Calculations on an H atom (neighbours In at 1.72 Å (which has 4 O); nearest O at 2.66 and 2.71 Å) at interstitial H (charge -1; as H on metal; nearest metals In at 1.7 Å, Ga at 2.9 Å, In at 2.9 Å, Ga at 3.4 Å and Ga at 3.5 Å) in reduced-density amorphous InGaZnO4 (ρ = 5.53 g cm⁻³) with HSE06 on r2SCAN geometries (remark: such values missed their lab check, which had only other elements; a learned potential made the glass; usually not the lowest form at this charge; includes a lasting rearrangement of the glass) yield a ²H quadrupole coupling constant C_Q of 0.063 MHz and an EFG asymmetry parameter η of 0.01.